Calculated properties

Compound  Symmetry  Theory  Energy of formation [eV per atom]
ScZrP2  P4/mmm  DFT-PBEsol  -1.52